Calculated properties

| Compound | Space group | Case | Method | Remark | Result |
|---|---|---|---|---|---|
| product complex (PC) for RuCl₂(CO)₃ + HI → RuClI(CO)₃ + HCl (protolysis, gas phase) | - | singlet | ωB97X-D3(BJ) | - | distance between the H and Cl atoms that become bonded in the reaction 1.34 Å; H-Cl Mayer bond order (bond formed by the reaction) 0.81 |
| gaseous ScCl3(NCMe) | - | name: (acetonitrile)trichloroscandium | binary-encounter-Bethe (BEB) theory on G0W0 levels//ωB97X-D3(BJ) | not checked against measurements | Maxwellian EII rate coefficient at kT_e = 2 eV 4.8e-16 m³/s; Maxwellian EII rate coefficient at kT_e = 3 eV 4.3e-15 m³/s; Maxwellian EII rate coefficient at kT_e = 5 eV 2.9e-14 m³/s; Maxwellian EII rate coefficient at kT_e = 10 eV 1.5e-13 m³/s |
| F-covered GaN(0001) having three F atoms for each four uppermost Ga | - | etch step *GaF + *N + HF(g) + H2O(g) → *GaF-F + *N-H + H2O(g), where F is shared with Ga (HF splitting its H-F bond over GaF and N, with H2O as the proton's relay), site with one N atom initially bonded to four Ga atoms (1.95, 1.97, 1.98, 1.99 Å), 1.05 nm² surface cell | HSE06-D3(BJ)//r2SCAN+rVV10 | not checked against measurements; a barrierless path may exist; a higher saddle may lie on the way; a lower path may exist; other bonds change too; the barrier may be largely the molecule's release from another site; the polar slab has an unscreened field; the saddle covers only a later part of the step | activation energy E<sub>a</sub>, referenced to the adsorbed state 2.58 eV; transition state energy with respect to the separated reactants -0.57 eV |
| Si2N2O on Si(001) | - | added F atom (bonded to 1 Si at 1.61 Å; 0.5 Å into the amorphous Si2N2O from the interface) at a Si dangling bond (backed by three Si) with added F (charge 0; 0.3 Å into the Si from the interface) in a stack | r2SCAN ΔSCF on HSE06 geometries | atoms' shifts narrowly missed their lab check; one small model of the interface | F 1s BE (vs. Si VBM, calibrated to one measured peak) 685.44 eV |
| amorphous In-Ga-Zn oxide (In:Ga:Zn = 2:1:2) | - | O atom (bonded to 2 In, 1 Ga and 1 Zn; to 1 In, 1 Ga and 1 Zn without the defect; 3.74 Å from the defect) at an O vacancy (charge +2; the missing O was bonded to 2 In, 1 Ga and 1 Zn; nearest metals Ga at 1.6 Å, Zn at 2.1 Å, In at 2.6 Å, In at 2.8 Å and Zn at 3.4 Å) | r2SCAN | not checked against measurements; a learned potential made the glass; without the cell's charged background, about 0.2 eV higher per unit of positive charge; with the core hole its sign may differ | O 1s XPS binding energy shift (initial-state approximation) referenced to the mean of all O sites in the defect-free film -0.13 eV; initial-state O 1s core-level shift (CLS) from the same atom's binding energy in the pristine structure -0.06 eV |
| reaction Si3H8* → SiH3SiH2* + SiH3* on Co/Si-terminated CoSi(100) precovered with 1.9 (EtCp) per nm² | - | periodic surface cell of 1.56 square nanometres | harmonic transition-state theory on optB88-vdW//rev-vdW-DF2 | the same calculation in rev-vdW-DF2 missed its lab check on clean surfaces' barriers | lg(k<sub>rev</sub>/s⁻¹) at 300 °C, site-normalised, unit coverages 1.3; log10(s<sub>r</sub>) at 300 °C, with s<sub>r</sub> the reactive sticking coefficient without blocking by the layer 0.0 |
| Nb<sub>4</sub>N<sub>3</sub> | I4/mmm | Sn<sub>i</sub> migration | r2SCAN | - | Bader charge on Sn at the saddle point -0.62 e; transition-state tin magnetic moment 0 μB; relaxation volume ΔV<sub>rel</sub> at the transition state 29.2 Å^3; minimum Sn-Nb distance at the transition state 2.50 Å; minimum Sn-N distance at the transition state 3.01 Å |
| bare, unpassivated (100) MgO | - | Si atom (bonded to 2 N and 2 C) of intact adsorbed SiMe2(NMe2)2, θ = 0.71 nm⁻² | r2SCAN ΔSCF on r2SCAN+rVV10 geometries | not checked against measurements | silicon 2p3/2 binding energy minus that of silicon bonded to 2 nitrogen and 2 carbon atoms in gaseous SiMe2(NMe2)2 0.32 eV; initial-state part of the Si 2p3/2 shift (relative to Si bonded to 2 N and 2 C in gaseous SiMe2(NMe2)2) 1.16 eV; final-state (screening) part of the Si 2p3/2 shift (relative to Si bonded to 2 N and 2 C in gaseous SiMe2(NMe2)2) -0.84 eV |
| exchange reaction RuH(O)F<sub>3</sub>(g) + SiH<sub>4</sub>(g) → RuH<sub>2</sub>(O)F<sub>2</sub>(g) + SiH<sub>3</sub>F(g) | - | - | transition-state theory with Eckart tunneling on PBE0-D3(BJ)//ωB97X-D3(BJ) | not checked against measurements; a species has a lower, rearranged form | common logarithm of the high-pressure limiting rate coefficient in cm³ molecule⁻¹ s⁻¹ at 100 °C -21.2; common logarithm of the high-pressure limiting rate coefficient in cm³ molecule⁻¹ s⁻¹ at 200 °C -19.6; common logarithm of the high-pressure limiting rate coefficient in cm³ molecule⁻¹ s⁻¹ at 300 °C -18.5; common logarithm of the high-pressure limiting rate coefficient in cm³ molecule⁻¹ s⁻¹ at 400 °C -17.7 |
| phosphorus diffusion along the Σ11 (113)[1-10] symmetric tilt grain boundary in face-centered cubic copper | - | - | PBEsol | the same calculation in r2SCAN missed its lab check | E<sub>m</sub> of the substitutional P–Cu vacancy pair along [1-10] 0.55 eV; E<sub>m</sub> of the substitutional P–Cu vacancy pair along [33-2] 0.83 eV; phosphorus interstitial or interstitialcy migration barrier in the [1-10] direction 1.44 eV; phosphorus interstitial or interstitialcy migration barrier in the [33-2] direction 1.65 eV |
| 2H-MoS<sub>2</sub>:Se (P63/mmc, [Se] = 7.7×10²⁰ cm⁻³, 2.08% of S sites) | - | layered crystal in bulk form, neutral dopant superlattice, r2SCAN+rVV10 cell parameters of the undoped host, SOC excluded | TASK on r2SCAN+rVV10 geometries | not checked against measurements | number of itinerant carriers in the host bands per dopant 0.00 |
| bare β-Si3N4(0001) | - | N atom (bonded to 2 C and Zr, and to Si of the surface; one of 3 alike) of intact adsorbed Zr(NEtMe)4, coverage 0.67 per nm² | r2SCAN on r2SCAN+rVV10 geometries | the surface is metastable, as it has a lower form; partly dissociated, with a bond stretched by over 18% | ground-state QTAIM charge of N -1.49 e; Bader charge on core-ionised N, counting the hole's positive charge -1.31 e; gain in QTAIM electron population of the adsorbate due to the core hole (exaggerates the charge transfer) 0.22; initial-state N 1s CLS range over like atoms (max − min) 0.09 eV |